Simulation summary

HgZn2S3 in P3m1, no. 156, -0.5% biaxial strain in the (0001) plane by DFT-PBEsol => effective mass of electrons 0.09 mₑ
NaLaSn2O6 in I-42m by mBJ => effective mass of electrons 0.38 mₑ
SnCdGe2N4 in Cm, no. 8 by DFT-PBEsol (remark: doubtful: the gap is so narrow that the bands may be inverted) => effective mass of electrons 0.43 mₑ
PbCd3S2Se2 in Cm, no. 8, -1% biaxial strain in the (100) plane by DFT-PBEsol => effective mass of electrons 0.33 mₑ
MgZnCl4 in P-4m2, +1% uniaxial strain along [110] by DFT (LDA) => effective mass of electrons 0.41 mₑ
LaYNb2O8 in C2, no. 5, +4.5% biaxial strain in the (010) plane, other dimensions held by DFT-PBEsol => effective mass of electrons 1.30 mₑ
AlB3N4 in Imm2 by PBE+D3 => effective mass of electrons 0.94 mₑ
Hf2ZrGeSi2N8 in C2, no. 5, +1% uniaxial strain along [010] by DFT-PBEsol (remark: doubtful: the differences between the cells may be largely numerical noise or rounding) => effective mass of electrons 0.66 mₑ
MgSnSiO5 in Amm2, no. 38, +0.8% uniaxial strain along [001] by DFT-r2SCAN => effective mass of electrons 0.38 mₑ
ZrGe3O8 in Pm, no. 6 by DFT-PBE => effective mass of electrons 0.57 mₑ
Pb2ZrSnSe6 in Cm, +2.25% shear strain between [100] and [010] by DFT-r2SCAN => effective mass of electrons 0.62 mₑ
Al2ScInN4 in R3m by DFT-PBE => effective mass of electrons 0.57 mₑ